First-principles data

| formula | symmetry | system | functional | remark | result | observed |
|---|---|---|---|---|---|---|
| VTiCN | R3m | -2% uniaxial strain along [1-100] | GFN1-xTB (tight binding) | - | strain energy 3.038 meV atom⁻¹; uniaxial stress (+ tensile, − compressive) -6.271 GPa | - |
| BaTiO3 | Amm2 | +2.4% biaxial strain in the (001) plane | PBEsol | - | strain energy 14.44 meV atom⁻¹; mean biaxial stress (tension positive) 7.400 GPa | - |
| CHf4N3 | C2/m | C2/m ordering, 42% unlike pairs | PBEsol | - | E_f -1.79 eV atom⁻¹ | - |
| 4H-CdTe | - | - | HSEsol | - | calculated E_g^dir 1.480 eV | CdTe (F-43m): band gap = 1.45 eV (bulk) |
| ordered Nb0.5Ta0.5C | P4/mmm | - | MACE-MPA-0 (machine-learned potential) | - | elastic stiffness coefficient c44 165.3 GPa | - |
| ordered AgTa0.5Nb0.5O3 | R-3 | uniaxial strain ∥ [0001]: +2% | PBEsol | doubtful | directional harmonic mean hole mass ⟨1/m_h*⟩⁻¹ 1.534 mₑ | - |
| IrMoO5 | Amm2 | +3% biaxial strain parallel to (001) | MACE-MPA-0 (machine-learned potential) | - | volume per atom 14.3 Å^3/atom | - |
| ordered Ti0.5Zr0.5S2 | P3m1 | - | PBE+D3(BJ) | - | D_calc 3.633 g/cc; nearest-neighbor distance averaged over all atoms 2.488 Å; length of lattice vector a 3.513 Å; unit-cell parameter c 11.43 Å; ⟨d⟩ from the Zr site to its 6 NNs 2.532 Å | - |
| diamond cubic Sn | - | - | r2SCAN | - | H_V (empirical estimate) 3.822 GPa; longitudinal wave velocity of the polycrystalline aggregate 3.724 km s⁻¹; polycrystalline transverse sound velocity 2.131 km s⁻¹; θ_D from elastic constants 214.8 K | Debye temperature = 210 K (gray); Sn (I41/amd): Vickers hardness = 7.2 kgf/mm² (polycrystal, 99.8% Sn, cast), transverse speed of sound = 1.67 km/s (293 K, isotropic solid); Sn (phase not stated): longitudinal speed of sound = 3.32 km/s (plate (bulk) velocity) |
| ordered HgSe0.2Te0.8 | R3m | - | PBE | doubtful: it includes the strain energy of another functional's geometry | E_f -0.15 eV atom⁻¹ | - |
| Si2TaTi | Immm | +3% biaxial strain parallel to (010) | MACE-MPA-0 (machine-learned potential) | - | volume per atom 15.3 Å^3/atom | - |
| CSi5Sn2 | Cmm2 | uniaxial strain ∥ [100]: -1% | LDA | - | volume per atom 19.8 Å^3/atom | - |